Simulation summary

With PBE, we obtain for Sr2SnTiO6 in No. 25 a V/N of 13.2 Å³/atom.